Calculated properties

| Compound | Symmetry | Theory | Computed band gap [eV] |
|---|---|---|---|
| α-Y2Si2O7 | P-1 | G0W0 with spin-orbit coupling | 7.62 |
| Ba8MgNi7F32 | P1 | r2SCAN+U | 5.04 |